Computed values

Q: What does binary-encounter-Bethe (BEB) theory on G0W0 levels//ωB97X-D3(BJ) give for gaseous ZnCl(dmae) (name: chloro(2-dimethylaminoethoxo)zinc) (remark: not checked against measurements)?
A: The electron-impact ionization rate coefficient (Maxwellian electrons, kT = 2 eV) is 4.4e-16 m³/s, the electron-impact ionization rate coefficient (Maxwellian electrons, kT = 3 eV) is 3.7e-15 m³/s, the electron-impact ionization rate coefficient (Maxwellian electrons, kT = 5 eV) is 2.4e-14 m³/s and the electron-impact ionization rate coefficient (Maxwellian electrons, kT = 10 eV) is 1.3e-13 m³/s.

Task: estimate the optB88-vdW result for BN in P6₃/mmc, no. 194 (hexagonal layered structure, (101̄0) plane sheared in [1̄21̄0], with the other stresses fully relaxed) (remark: past the first instability in r2SCAN+rVV10).
Answer: true shear stress (at 24.5% shear strain) 73.3 GPa, true shear stress (at 28% shear strain) 80.1 GPa, true shear stress (at 31.5% shear strain) 85.1 GPa, true shear stress (at 35% shear strain) 88.6 GPa, true shear stress (at 38.5% shear strain) 89.2 GPa and true shear stress (at 42% shear strain) 88.1 GPa